r2SCAN+rVV10 run on β-Si3N4(0001) with 6.0 NH2 and 6.0 NH per nm², O atom (in a molecule with no bond to the surface; bonded to H and C; accepting an H bond from N, donating an H bond to N) of intact adsorbed BuOH, coverage 0.67 per nm² finished: bond distance R(O–H) = 0.99 Å, bond distance R(O–C) = 1.42 Å, accepted H-bond length (H···acceptor, N donor) = 2.15 Å, H···acceptor distance of the hydrogen bond donated to N = 1.83 Å, z coordinate relative to the highest non-hydrogen atom of the slab without adsorbate = 2.0 Å